| formula | space group | theory | remark | result |
|---|---|---|---|---|
| monoclinic Pd$_{8}$PtZn$_{2}$ | C2/m, no. 12 | r2SCAN | - | formation enthalpy -0.26 eV/atom |
| monoclinic Ca$_{5}$Ag$_{4}$ | C2/m, no. 12 | r2SCAN | - | product of resistivity and electron mean free path along the least favourable axis 22.3 ×10⁻¹⁶ Ω m² |
| Ni2Te3O7(SeO3) | Pnma | r²SCAN+U | - | energy above the ground-state hull 0.0 meV atom⁻¹; mass per unit volume 5.45 g cm⁻³; ΔE$_{f}$ with SOC -1.155 eV/atom |
| trigonal PaTi$_{2}$O$_{6}$ | P$\bar{3}$1m, no. 162 | r2SCAN | - | protactinium 6d occupation number per atom 1.5; band center ε_6d − E$_{VBM}$ of occupied Pa states -6.29 eV; protactinium 5f occupation number per atom 1.5; band center ε_5f − E$_{VBM}$ of occupied Pa states -4.79 eV; titanium 3d occupation number per atom 2.0; band center ε_3d − E$_{VBM}$ of occupied Ti states -5.14 eV |
| tetragonal Hf$_{2}$FeCo | P4/mmm, no. 123 | r2SCAN | - | interband part of Im ε(ω) at a photon energy of 0.5 eV 19; interband part of Im ε(ω) at a photon energy of 0.75 eV 15; interband part of Im ε(ω) at a photon energy of 1 eV 16; interband part of Im ε(ω) at a photon energy of 1.25 eV 15; interband part of Im ε(ω) at a photon energy of 1.5 eV 15; interband part of Im ε(ω) at a photon energy of 2 eV 16 |
| orthorhombic lanthanum cuprate | Cmce, no. 64 | r²SCAN shifted to the HSE06 gap | - | threshold energy for direct absorption of 1 per micrometer 3.48 eV; calculated absorption onset relative to the band gap 0.20 eV; threshold energy for direct absorption of 10 per micrometer 3.60 eV; coefficient of direct absorption for 589 nm light 0.00 per μm; ideal solar conversion efficiency of a 0.5 micron thick PV cell without phonon-assisted absorption 1.3 % |
| tetragonal ZrGeMoO$_{6}$ | P4$_{2}$nm, no. 102 | r²SCAN+U | - | Bader partial charge averaged over Zr sites 2.71 e; Bader partial charge averaged over Ge sites 2.56 e; Bader partial charge averaged over Mo sites 2.40 e; Bader partial charge averaged over O sites -1.28 e |
| orthorhombic Ag$_{3}$P$_{2}$O$_{7}$ | Imma, no. 74 | r2SCAN | - | largest sphere-integrated spin magnetisation 0.39 μB; average spin splitting within 1 eV below the valence band maximum 0.037 eV; avg. spin splitting (CBM to CBM + 1 eV) 0.051 eV; energy difference E$_{non}$-AM − E$_{AM}$ between the most stable non-altermagnetic and altermagnetic orders -4.4 meV per magnetic atom |
| trigonal CsKPdF$_{6}$ | P3m1, no. 156 | r2SCAN | - | magnitude of the K quadrupole coupling constant 0.558 MHz; maximum potassium nuclear quadrupole resonance (NQR) frequency 0.279 MHz |
| orthorhombic Ba$_{3}$Sr$_{2}$Pd | Immm, no. 71 | r2SCAN | metallic, and in good metals electrons carry most of the heat | K/G 1.83; longitudinal wave speed c$_{L}$ 2.44 km s⁻¹; transverse sound velocity 1.37 km s⁻¹; average elastic wave velocity v$_{m}$ 1.53 km s⁻¹; Θ$_{D}$ 121 K; κ$_{ph}$,min 0.20 W/mK |
| orthorhombic YRuB$_{4}$ | Pbam, no. 55 | r2SCAN | - | formation enthalpy -0.69 eV/atom |
| LaMn2Si2 | I4/mmm | r2SCAN | - | La 5d partial density of states at the Fermi level per eV per La atom 0.52; La 4f partial density of states at the Fermi level per eV per La atom 0.10; Mn 3d partial density of states at the Fermi level per eV per Mn atom 0.73; Si 3p partial density of states at the Fermi level per eV per Si atom 0.23 |